Calculated properties

## In0.375Ga0.625P/Ge on Ge(110)
HSE06 + spin-orbit coupling results
remark: this method failed a lab check: barrier for electrons
electron barrier from the first layer into the second: -0.249 eV

## P63/mmc V2AlC(0001) on I4/mcm Nb5Ge3(110)
r2SCAN+rVV10 results
work of separation: 4.93 J/m²
shortest distance across: 2.64 Å
contact potential: 0.95 eV

## orthorhombic PtGe2(010) deposited on cubic Cu3NbSe4(100)
r2SCAN+rVV10 results
shortest distance across: 2.51 Å

## triclinic HfZrO4(101) [baddeleyite (-101)] deposited on cubic SrF2(110)
r2SCAN+rVV10 results
work of separation: 1.27 J/m²
shortest distance across: 2.09 Å
interface dipole: 1.84 eV